Calculated properties

formula; symmetry; system; functional; remark; result
CsRbTe3; Cmc2_1; -; DFT-LDA; doubtful: it includes the strain energy of another functional's geometry; heat of formation -0.7 eV/atom
AgAs2La2S; C2/m; -; PBEsol+D3(BJ); doubtful: it includes the strain energy of another functional's geometry; heat of formation -1.3 eV/atom
FeLaNSn; P4/nmm; -; HSE; -; magnetic moment per atom 0.6 Bohr magnetons per atom
B5H3O11Sr2; C2; fluorine-on-oxygen substitution (site 6 of 6), 1 out of 22; r²SCAN; doubtful: the cell isn't fully relaxed; "calculated largest eigenvalue gap in the neighborhood of the Fermi level 4.339 eV; calculated energy of the lowest unoccupied state relative to the highest occupied state 0.543 eV"